First-principles data

orthorhombic AlCuCa (Pnma, no. 62) by r2SCAN meta-GGA → Cu–Al nearest-neighbor distance 2.50 angstrom, Ca–Cu nearest-neighbor distance 2.95 angstrom
hexagonal Sn₄Pd₆Y (P6̄m2, no. 187) by r2SCAN meta-GGA → Pd–Sn nearest-neighbor distance 2.60 angstrom, Y–Sn nearest-neighbor distance 3.25 angstrom
orthorhombic Y₃SeS₂ (Immm, no. 71) by r2SCAN meta-GGA → Y–S nearest-neighbor distance 2.74 angstrom, Y–Se nearest-neighbor distance 2.80 angstrom
tetragonal ordered Ba₀.₅Sr₀.₅CuO₂ (P4/mmm, no. 123) by r2SCAN meta-GGA → Cu–O nearest-neighbor distance 1.97 angstrom, Sr–O nearest-neighbor distance 2.60 angstrom, Ba–O nearest-neighbor distance 2.76 angstrom
monoclinic Sn₄Au₂Ir (C2/m, no. 12) by r2SCAN meta-GGA → Ir–Sn nearest-neighbor distance 2.67 angstrom, Au–Sn nearest-neighbor distance 2.76 angstrom
monoclinic Ni₂CoSc₈ (C2/m, no. 12) by r2SCAN meta-GGA → Sc–Ni nearest-neighbor distance 2.49 angstrom, Sc–Co nearest-neighbor distance 2.69 angstrom
triclinic Ca₂FeB₂O₆ (P1̄, no. 2) by r²SCAN+U → B–O nearest-neighbor distance 1.36 angstrom, Fe–O nearest-neighbor distance 2.05 angstrom, Ca–O nearest-neighbor distance 2.38 angstrom
tetragonal AuPdNiTi (I4̄m2, no. 119) by r2SCAN meta-GGA → Ni–Au nearest-neighbor distance 2.73 angstrom, Ti–Ni nearest-neighbor distance 2.73 angstrom, Ti–Pd nearest-neighbor distance 2.73 angstrom